Calculated properties

Compound; Space group; System; Method; Remark; ⁹¹Zr dipolar hyperfine term T (A∥ = a_iso + 2T) [MHz]
monoclinic ZrO₂; P2₁/c, monoclinic; W_Zr defect, charge +1, spin 1/2, about C1 symmetry, nucleus: Zr with 7 O at 2.05 to 2.27 Å, 3.44 Å from the atom with the most spin; DD-PBE0 on HSE06 geometries; "hardly checked against measurements for such a metal; the isotropic part lacks core polarization"; -1.19